DFT results

elemental silicon, V<sub>Si</sub>–Zn<sub>Si</sub> complex, charge -2, spin 1, about C3v symmetry, nucleus: Si with 4 Si at 2.36 to 2.37 Å, 3.98 Å from the atom with the most spin, mean of 6 alike; DD-PBE0 on HSE06 geometries; net spin on the atom (in its Voronoi cell) 0.029 electrons